Formula & Space group & System & Theory & E_f [eV] \\
\hline
In2NTi6 & P-3m1 & neutral O_i defect, vs. pure elements, 27 atoms/cell & r2SCAN+D3(BJ)-ATM & -3.7 \\